First-principles data

- barium strontium uranium oxide Ba2SrUO6 [R-3]: r2SCAN density 6.63 g cm⁻³, E_compound − E_competing phases 7 meV per atom, atomization energy per atom 6.18 eV per atom
- indium phosphide InP: HSE06+D3 theoretical bandgap 1.59 eV; vs experiment: band gap = 1.3 eV (p-type)
- bismuth copper sulfide BiCu3S4 [I-42m]: HSE06 theoretical bandgap 0.00 eV
- Cu1 Ga1 O3 S1 Sr2 [P4/nmm], (001) face: r2SCAN VBM depth below vacuum 2.76 eV
- Pd5Pt5In2 intermetallic [C2/m]: r2SCAN E_form -0.32 eV per atom
- La1 O1 Sb1 Se2 [P4/nmm]: rev-vdW-DF2 density 5.99 g cm⁻³, E_compound − E_competing phases -8 meV per atom
- ordered CuIn0.5Ga0.5Se0.5S1.5 [P1]: a search for surface states (r2SCAN) (remark: may differ on a face or cut of like energy) theoretical band gap narrowing due to unoccupied surface states 0.00 eV, theoretical in-gap extent of occupied surface states above the bulk VBM 0.00 eV, theoretical portion of the bandgap spanned by surface states 0.00 eV
- C2 O1 Zr6 [Pnnm]: r2SCAN bulk modulus K 152 GPa
- rhodium cadmium boride Rh2Cd2B [Cmcm]: r2SCAN G 56 GPa, Young's modulus E 150 GPa
- TbRhAs [Pnma], (210) surface: r2SCAN surface energy per unit area 1.12 J/m²
- GdNiSb2 [P4/nmm]: r2SCAN site magnetic moment (max.) 7.10 Bohr magnetons, saturation magnetization 0.00 T, unsigned degree of spin polarisation at E_F 0.00 %, energy gain of the FM state over the most stable alternative spin configuration -10 meV per magnetic atom
- Sr2GeSiAs4 [I-4]: r2SCAN+rVV10 elongation of the crystal's equilibrium form 1.01, ECS flatness 1, proportion of the equilibrium particle surface occupied by the dominant facet type 35 %, weighted surface energy γ̄ (Wulff shape) 0.73 J/m², formation energy of a 5 nm nanoparticle -0.567 eV per atom, equilibrium morphology sphericity 0.95